Computed values

gas-phase reaction MoH2Cp2 + Si(OH)(OSiH3)3 → MoH(OSi(OSiH3)3)Cp2 + H2, second reactant: a molecular model of a lone silanol; surface modeled: silica
functional: PW6B95-D3(BJ)//ωB97X-D3(BJ)
remark: not checked against measurements
reaction enthalpy at 298 K: -25.5 kJ/mol

gaseous SnMe(OH)2, name: dihydroxo(methyl)tin
functional: binary-encounter-Bethe (BEB) theory on Hartree-Fock orbitals with an ωB97M-V threshold
remark: not checked against measurements
total electron-impact ionization cross section at 10 eV: 0.224 Å²
total electron-impact ionization cross section at 12 eV: 0.487 Å²
total electron-impact ionization cross section at 15 eV: 1.28 Å²
total electron-impact ionization cross section at 20 eV: 3.39 Å²
total electron-impact ionization cross section at 30 eV: 6.57 Å²
total electron-impact ionization cross section at 50 eV: 9.27 Å²